Simulation summary

HfTa3Pt8 (Immm) by r²SCAN => mean Ta–neighbor distance (10 nearest neighbors) 2.782 Å